Calculated properties

Compound  Symmetry  Method  Remark  Result
Bi1 Cs2 O10 Sb1 Sr4  C2/m, monoclinic  vdW-DF3-opt1  -  ω_max(Γ) of the simulation cell 668.0 cm-1; CsSr2BiO5–CsSr2SbO5 mixing energy (Immm endmembers as reference) 0.209 meV atom⁻¹
C1 Cr4 P3  C2, monoclinic  MACE-MPA-0 (machine-learned potential)  -  ω_max(Γ) of the simulation cell 459.8 cm-1
LaYRu2Pb2Si2  P-1  PET-OMat-S (machine-learned potential)  -  ω_max(Γ) of the simulation cell 410.4 cm-1; LaRuPbSi–YRuPbSi mixing energy (P21/m endmembers as reference) 5.524 meV atom⁻¹
Hg1 Pb4 Se5  C2/m, monoclinic  MACE-MPA-0 (machine-learned potential)  -  ω_max(Γ) of the simulation cell 137.8 cm-1
Ba1 O6 Sr1 Ta1 Y1  I-4, tetragonal  MACE-MPA-0 (machine-learned potential)  -  ω_max(Γ) of the simulation cell 764.1 cm-1
Ir2 Ru1 Si2 Ta1  I4mm, tetragonal  hybrid DFT (HSE06)  -  ω_max(Γ) of the simulation cell 471.2 cm-1; TaRu3Si2–TaIr3Si2 mixing energy (P4/mmm endmembers as reference) -116.8 meV atom⁻¹
KAg3ZrS4  P-43m  DFT (PBEsol)  -  ω_max(Γ) of the simulation cell 396.8 cm-1; Poisson's ratio from the Hill-averaged bulk and shear moduli 0.406; longitudinal wave velocity of the polycrystalline aggregate 3.465 km s⁻¹; vt (polycrystal) 1.375 km s⁻¹; Debye temperature (elastic) 156.4 K
O4 Ti1 W1  C2/m, monoclinic  PET-OMAD-S+D3(BJ) (machine-learned potential)  -  ω_max(Γ) of the simulation cell 803.0 cm-1
Be1 Hg3 S1 Te3  R3m, rhombohedral  SevenNet-0 (machine-learned potential)  -  ω_max(Γ) of the simulation cell 461.6 cm-1; BeHg3Te4–BeHg3S4 mixing energy (P-43m endmembers as reference) 10.36 meV atom⁻¹
cubic perovskite potassium cadmium trifluoride  -  DFT (PBEsol)  -  ω_max(Γ) of the simulation cell 513.8 cm-1
O6 Pb1 Re1 Sr1 Zn1  I-4, tetragonal  SevenNet-l3i5 (machine-learned potential)  -  ω_max(Γ) of the simulation cell 753.1 cm-1; Sr2ZnReO6–Pb2ZnReO6 mixing energy (I4/m endmembers as reference) 3.614 meV atom⁻¹
Ag2 Ba1 Fe1 O8 V2  P-3m1, trigonal  MACE-MPA-0 (machine-learned potential)  -  ω_max(Γ) of the simulation cell 830.2 cm-1
Co2InAg3Cu4  Amm2  MACE-MPA-0 (machine-learned potential)  -  ω_max(Γ) of the simulation cell 206.5 cm-1
Hf12Co3Pt  Fm-3  MACE-MPA-0 (machine-learned potential)  -  ω_max(Γ) of the simulation cell 163.8 cm-1
Ba1 Ca2 Mg1 O8 Sn2  P-3, trigonal  rigid-ion Morse (force field)  -  ω_max(Γ) of the simulation cell 810.1 cm-1
Si3Ge  Fmm2  Tersoff (force field)  -  ω_max(Γ) of the simulation cell 549.9 cm-1; mixing energy relative to Si and Ge in the I4/mmm structure 5.732 meV atom⁻¹
Ge2 La1 Nd1 Ni4 Sb2  Imma, orthorhombic  SevenNet-l3i5 (machine-learned potential)  -  ω_max(Γ) of the simulation cell 247.0 cm-1; LaNi2GeSb–NdNi2GeSb mixing energy (P4/nmm endmembers as reference) -0.404 meV atom⁻¹
Zn4TeS3  P-43m  DFT (PBEsol)  -  ω_max(Γ) of the simulation cell 290.5 cm-1; ZnS–ZnTe mixing energy (F-43m endmembers as reference) 51.62 meV atom⁻¹
H8 Mg4 Pd1 Pt1  Cmmm, orthorhombic  SevenNet-0 (machine-learned potential)  -  ω_max(Γ) of the simulation cell 2257 cm-1; Mg2PdH4–Mg2PtH4 mixing energy (I4/mmm endmembers as reference) 1.665 meV atom⁻¹
Ni3 Pd1 Si4  I4mm, tetragonal  SevenNet-0 (machine-learned potential)  -  ω_max(Γ) of the simulation cell 404.7 cm-1
Pb3 Se2 Sn1 Te2  Fmm2, orthorhombic  DFT (PBEsol)  -  ω_max(Γ) of the simulation cell 116.5 cm-1; Pb2SeTe–Sn2SeTe mixing energy (Pmm2 endmembers as reference) 2.884 meV atom⁻¹
B3 Ga1 In4 Sb8  P3m1, trigonal  PET-OMAD-S (machine-learned potential)  -  ω_max(Γ) of the simulation cell 507.1 cm-1; InBSb2–InGaSb2 mixing energy (P3m1 endmembers as reference) 7.595 meV atom⁻¹
C3 Cr1 Nb1 V1 W1  Pm, monoclinic  MACE-MPA-0 (machine-learned potential)  -  ω_max(Γ) of the simulation cell 606.5 cm-1; WNbV2C3–WNbCr2C3 mixing energy (R3m endmembers as reference) 8.893 meV atom⁻¹
Al1 In1 Sc2 Se6  Cm, monoclinic  PET-MAD-S 1.6+D3(BJ) (machine-learned potential)  -  ω_max(Γ) of the simulation cell 363.3 cm-1
Cl6 In1 K2 Ti1  R-3, rhombohedral  DFT (r2SCAN)  -  ω_max(Γ) of the simulation cell 278.5 cm-1; largest atomic spin magnetic moment 0.879 Bohr magnetons
Br1 Cs4 F3  Pmmm, orthorhombic  PET-MAD-S 1.6 (machine-learned potential)  -  ω_max(Γ) of the simulation cell 198.5 cm-1
RbScGaF7  Amm2  SevenNet-l3i5 (machine-learned potential)  -  ω_max(Γ) of the simulation cell 532.8 cm-1
Ag2 Al1 Ga1 S1 Te3  P1, triclinic  DFT (PBEsol)  doubtful: two programs disagree under PBEsol  ω_max(Γ) of the simulation cell 390.3 cm-1
Ba2 S5 Sn1 Sr2  Cm, monoclinic  PET-OMat-S (machine-learned potential)  -  ω_max(Γ) of the simulation cell 219.6 cm-1
VH4O2ICl  Cm  DFT (PBEsol)  not the ground state  ω_max(Γ) of the simulation cell 3518 cm-1; largest atomic spin magnetic moment 2.602 Bohr magnetons
KReClF5  I4mm  SevenNet-0 (machine-learned potential)  -  ω_max(Γ) of the simulation cell 592.7 cm-1
Au1 Ca1 Cu1 Se4 Si1  C2, monoclinic  DFT (PBEsol)  -  ω_max(Γ) of the simulation cell 402.1 cm-1